Calculated properties

Calculations on a Ga vacancy with added H near the interface of amorphous SiO2 on β-Ga2O3(-201) (at a depth of 2.5 Å inside the β-Ga₂O₃, measured from interface 1) with HISS (remark: one site in one model; includes a wider rearrangement of the stack; the same calculation in HSE06 missed its lab check) yield a charge transition level (CTL) +2/+1 with the β-Ga₂O₃ VBM set to zero of 1.93 eV, a charge transition level (CTL) +1/0 with the β-Ga₂O₃ VBM set to zero of 1.99 eV and a charge transition level (CTL) 0/-2 with the β-Ga₂O₃ VBM set to zero of 2.94 eV.

With rev-vdW-DF2, we obtain for an ordered monolayer of the thiol C12H26S (R-SH → RS* + ½ H2, R = dodecyl) on Ti(0001) (clean surface) (areal density 3.85 nm⁻², 2-molecule supercell) (remark: this kind of calculation missed its lab check; r2SCAN+rVV10's magnetism here may be an artefact; such tilts were far too large; without spin, though the layer may be magnetic) a mean tilt angle θ of the tails relative to the surface normal of 50.5 degrees.

Calculations on a single Mo adatom on 1.5%-biaxially-tensile-strained graphene with transition-state theory on rev-vdW-DF2 (remark: the same calculation in r2SCAN+rVV10 missed its lab check on barriers; the search for paths was incomplete; a lower route may have been missed; a saddle lies slightly off the traced path; assumes that the spin changes freely along the path; functionals disagree on its spin; the prefactor is assumed, and may be tenfold off) yield a surface-diffusion hop rate per path, lowest-barrier direction, 25 °C of 2.9e+07 s⁻¹, a surface-diffusion hop rate per path, lowest-barrier direction, 100 °C of 4.3e+08 s⁻¹, a surface-diffusion hop rate per path, lowest-barrier direction, 250 °C of 1e+10 s⁻¹ and a surface-diffusion hop rate per path, lowest-barrier direction, 400 °C of 6.1e+10 s⁻¹.

With optB86b-vdW on r²SCAN geometries, we obtain for Y migration by the vacancy mechanism in WSi2 (space group I4/mmm) (on W's site, paired with a vacancy of W) (remark: not checked against measurements; an upper bound; activation energies built on it missed their lab check) an activation energy for migration within the (001) plane of 5.77 eV, an upper bound on the migration barrier for three-dimensional diffusion of 9.06 eV and an energy of the highest solute–vacancy exchange transition state above the lowest-energy solute–vacancy pair of 5.52 eV.